[r2SCAN+D3(BJ)] C10H18Br2N4S2Sn in No. 2, pressure: 1 GPa: longest distance from C to its first shell of neighbours = 1.349 Å, change in volume = -6.710 %
[rVV10] C8H14O4 in No. 1, biaxial ε∥ = -1%, (010) plane: longest distance from C to its first shell of neighbours = 1.541 Å
[HSE06+D3] C4H6O2 in No. 14, pressure: 1.5 GPa: longest distance from C to its first shell of neighbours = 1.499 Å, change in volume = -9.251 %
[HSE06+D3] C2HCl5 in No. 62, pressure: 1 GPa: longest distance from C to its first shell of neighbours = 1.543 Å, change in volume = -11.01 %